Relaxed structures from a DFT study of Rh(CH2CHCH2)(CO)2 adsorbed on Si-terminated MnP-type RhSi(011) (axes b < a < c) precovered with 7.6 Cl per nm²

They can include metastable forms and reference structures, such as a clean host or a free molecule. Learned potentials proposed many of the starting structures, and made any amorphous part.

A slab (Cl12Rh48Si48), relaxed in rev-vdW-DF2 with the first 48 atoms held:
108
Lattice="13.2151 0 0 -5.5688 11.9845 0 0 0 27.5" pbc="T T F"
Si 12.645 1.027 6
Si 5.431 1.414 6
Si 7.949 4.023 6
Si 0.735 4.41 6
Si 3.253 7.019 6
Si 9.255 7.406 6
Si -1.443 10.016 6
Si 4.559 10.403 6
Rh 10.353 0.718 6.726
Rh 1.421 2.201 6.726
Rh 5.657 3.714 6.726
Rh 9.94 5.197 6.726
Rh 0.961 6.71 6.726
Rh 5.244 8.194 6.726
Rh -3.735 9.707 6.726
Rh 0.548 11.19 6.726
Rh 3.475 0.243 6.992
Rh 7.711 1.756 6.992
Rh -1.221 3.239 6.992
Rh 3.015 4.752 6.992
Rh 7.298 6.235 6.992
Rh -1.681 7.748 6.992
Rh 2.602 9.231 6.992
Rh 6.838 10.744 6.992
Si 3.701 2.543 7.718
Si 9.702 2.93 7.718
Si -0.995 5.539 7.718
Si 5.006 5.926 7.718
Si 7.524 8.535 7.718
Si 0.31 8.922 7.718
Si 2.828 11.531 7.718
Si -4.386 11.918 7.718
Si 0.161 2.173 8.795
Si 6.162 2.559 8.795
Si 8.68 5.169 8.795
Si 1.466 5.556 8.795
Si 3.984 8.165 8.795
Si -3.23 8.552 8.795
Si -0.712 11.161 8.795
Si 5.289 11.548 8.795
Rh 6.848 0.35 9.521
Rh 11.084 1.863 9.521
Rh 2.152 3.346 9.521
Rh 6.388 4.859 9.521
Rh -2.544 6.343 9.521
Rh 1.692 7.856 9.521
Rh 5.975 9.339 9.521
Rh -3.004 10.852 9.521
Rh 8.444 2.948 9.74
Rh -0.467 4.401 9.715
Rh 4.229 1.389 9.77
Rh 3.752 5.951 9.751
Rh 8.056 7.398 9.784
Rh -0.942 8.929 9.799
Rh 3.362 10.395 9.791
Rh 7.56 11.905 9.757
Si 9.102 0.745 10.492
Si 1.944 1.068 10.487
Si 4.406 3.731 10.472
Si 10.46 4.079 10.464
Si -0.296 6.708 10.514
Si 5.772 7.058 10.516
Si 8.231 9.715 10.509
Si 1.085 10.074 10.527
Si 11.656 0.833 11.644
Si 6.932 3.75 11.644
Si 9.466 6.399 11.598
Si 4.768 9.377 11.596
Si -2.439 9.809 11.603
Si 5.712 0.458 11.673
Si 0.889 3.468 11.654
Si 2.228 6.789 11.659
Rh 7.75 1.577 12.249
Rh -1.401 3.156 12.159
Rh 2.965 4.566 12.199
Rh 3.369 0.123 12.329
Rh 7.162 6.079 12.283
Rh -1.789 7.579 12.315
Rh 2.472 9.102 12.32
Rh 6.769 10.569 12.271
Rh 0.707 1.141 12.437
Rh 4.989 2.632 12.436
Rh 4.155 11.569 12.449
Rh 9.215 4.156 12.483
Rh 0.275 5.654 12.472
Rh 4.52 7.138 12.504
Rh 8.827 8.624 12.499
Rh -0.188 10.137 12.488
Si 2.665 2.36 13.041
Si 9.917 1.977 13.307
Si 5.095 4.921 13.312
Si -1.941 5.2 13.323
Si 0.43 7.951 13.343
Si 6.6 8.218 13.35
Si -4.259 10.958 13.305
Si 1.898 11.342 13.318
Cl 8.006 5.069 14.388
Cl -3.025 7.929 14.405
Cl 3.351 8.132 14.409
Cl 5.507 10.927 14.359
Cl -1.332 11.144 14.409
Cl 10.085 1.939 15.363
Cl 4.933 4.745 15.372
Cl -1.698 5.08 15.371
Cl 0.345 7.923 15.408
Cl 6.655 8.107 15.412
Cl -4.42 11.141 15.363
Cl 1.848 11.452 15.379
